Computed values

Compound & Symmetry & System & Functional & Result \\
\hline
Pt$_5$AlSn & P4/mmm, No. 123 & V$_{Pt}$[0] center (11-fold site), cell size N$_{atoms}$ = 28 & vdW-DF-cx & density of states within about 0.4 eV of the Fermi level 0.497 states/eV per atom \\
Ca2TiGeO6 & I4/m & - & rigid-ion Morse (force field) & volume 10.9 Å³/atom \\
BaPd$_3$Ga$_2$ & P6/mmm, No. 191 & - & r2SCAN+SOC & density of states within about 0.4 eV of the Fermi level 0.307 states/eV per atom \\
SbAsSSe2 & Cm & - & r2SCAN+D3(BJ) & volume 24.7 Å³/atom \\